Within HSE06, a Tl2MnSiSe4(100) slab (I-42m) (4.0 Å thick) (remark: not the ground state) is found to have a valence band maximum below the vacuum level of 5.7 eV.
Within rVV10, an ultrathin sheet of SnPO3F (P21/c) (2 ML) is found to have a valence band maximum below the vacuum level of 6.8 eV.
a LaY3S6(010) slab (P21/m) (6.0 Å thick) was studied in r²SCAN, where its valence band maximum below the vacuum level equals 6.0 eV.
A sheet of Zr3Ti2S10 (C2/m) (2 layers) was studied in HISS, where its valence band maximum below the vacuum level equals 7.2 eV.
Within r2SCAN+D3(BJ), an ultrathin sheet of ScSb5Se6Te3 (Cm) (2 ML) (remark: doubtful) is found to have a valence band maximum below the vacuum level of 4.1 eV.
An ultrathin sheet of Hf2ZrTiSe8 (P2/m) (thickness 1 layer) was studied in HSE06+D3, where its valence band maximum below the vacuum level equals 5.9 eV.
An ultrathin sheet of SbSeCl (R-3m) (5 ML) was studied in rVV10 (remark: doubtful), where its valence band maximum below the vacuum level equals 6.4 eV.
The (110) surface of Pb5S3Se2 (C2/m) (8.0 Å film) was studied in EV93, where its valence band maximum below the vacuum level equals 4.3 eV.